Computed values

## Au8Sn2SiGeSb4 (space group C2/m)
DFT (PBEsol) results
average distance from Ge to its 6 nearest neighbors: 2.684 angstrom
average distance from Si to its 6 nearest neighbors: 2.582 angstrom

## SnO, N substituting for O in a sheet, 25% N
DFT (PBEsol) results
E_vac − E_F: 4.85 eV

## ScZr3Co8 (space group R3m), Ti substituting for Sc, 1 in 4
PET-OMat-S (machine-learned potential) results
energy of substitution: 0.17 eV

## intermetallic HfCrRuAl (space group F-43m), neutral V_Ru center, cell size N_atoms = 32
LAK results
M_tot per cell: 26 μB
maximum local spin moment: 3.486 μB

## Mg3Y3PtSi2 (magnesium yttrium platinum silicide) (space group P-62m), neutral Y_Mg center, cell size N_atoms = 27
DFT (r2SCAN) results
density of states within about 0.4 eV of the Fermi energy: 0.336 states/eV per atom

## intermetallic Ta4Ru(110) (space group I4/m), 10.2 Å thick layer
rev-vdW-DF2 results
remark: doubtful: it includes the strain energy of another functional's geometry
surface energy: 3.41 J m-2

## HfZrAsP(11-20) (space group R3m), 7.3 Å thick layer
hybrid DFT (HSE06) results
calculated band gap E_g: 0.00 eV

## intermetallic FeCoAl2 (space group Fm-3m)
MS1 results
density of states within about 0.2 eV of the Fermi energy: 0.387 states/eV per atom
mean Fermi velocity ⟨v_F⟩: 5.165 10⁵ m/s

## LiAg2NbSe4 (lithium silver niobium selenide) (space group P-42m), neutral Se_Nb center, 32-site supercell, all Δμ = 0 relative to the elemental phases
SCAN+rVV10 results
remark: doubtful: it includes the strain energy of another functional's geometry
formation energy: 5.59 eV

## Ba2HfSe4 (barium hafnium selenide) (space group P21/m), neutral Li_i center, cell size N_atoms = 28
DFT (r2SCAN) results
calculated largest energy gap near the Fermi level: 2.525 eV
calculated HOMO-LUMO gap: 0.000 eV

## Sr2MgRh4Ge3 (strontium magnesium rhodium germanide) (space group C222), Bi_Ge center (4-fold site), 1 of 9 replaced
r2SCAN+SOC results
density of states within about 0.4 eV of the Fermi energy: 0.420 states/eV per atom

## Zr2PdSi2 (space group Immm), (100) surface, 7.6 Å film
hybrid DFT (HSE06) results
remark: doubtful: it includes the strain energy of another functional's geometry
surface energy: 2.26 J m-2

## AlGaGe2O7 (space group Cc)
DFT (r2SCAN) results
mean atomic volume: 11.8 Å³/atom

## Cr4ZnC2P (space group P-6m2), Al_Zn center, 1 of 4 replaced
HSE12 results
density of states within about 0.4 eV of the Fermi energy: 0.208 states/eV per atom
degree of spin polarisation around E_F: -15.54 %
M_tot per cell: 43.31 μB
maximum local spin moment: 2.783 μB

## Y2LuScO6 (yttrium lutetium scandium oxide) (space group P-6m2), N_O center (next to 3 Lu), 1 of 18 replaced
DFT (PBEsol) results
M_tot per cell: 1 μB
maximum local spin moment: 0.519 μB

## CsCl-type iron monosilicide(110), 9.7 Å thick layer
rMS-RPBEl results
remark: doubtful: it includes the strain energy of another functional's geometry
surface energy: 1.99 J m-2